Formula	System	Functional	Remark	Result
amorphous Si$_3$N$_4$ film surface with NH$_2$ and NH site densities of 4.3 and 4.3 nm⁻², respectively	reaction N-H* + Hf(NEtMe)4 → N-Hf(NEtMe)3* + HNEtMe (Hf(NEtMe)4 = tetrakis(ethylmethylamido)hafnium) at a full inhibitor layer of acetic acid (bound by AcOH + NH2* → C2H3O2* + NH3; 4.3 per nm²), surface cell area 1.16 nm²	r²SCAN+rVV10	one patch of a glass that a learned potential made; the slab has a lower form	shorter of the two reacting H-N distances at the TS 1.04 Å; transition-state H-N distance of the reacting pairs, longer of the two 2.10 Å; shorter of the two reacting Hf-N distances at the TS 2.22 Å; transition-state Hf-N distance of the reacting pairs, longer of the two 3.39 Å
amorphous HfO$_2$ surface with an OH density of 6.7 nm⁻²	reaction O-H* + HfCp(NMe2)3 → O-Hf(C5H5)(NMe2)2* + HNMe2 (HfCp(NMe2)3 = (cyclopentadienyl)tris(dimethylamido)hafnium) at a full inhibitor layer of iodoethane (bound by EtI → C2H5* + I*; 1.7 per nm²), less one molecule per cell,, surface cell area 1.19 nm²	r²SCAN+rVV10	one patch of a glass that a learned potential made	length of the reacting H–N bond in the transition-state structure 1.33 Å; length of the reacting Hf–O bond in the transition-state structure 3.74 Å; length of the reacting O–H bond in the transition-state structure 1.22 Å; length of the reacting Hf–N bond in the transition-state structure 2.19 Å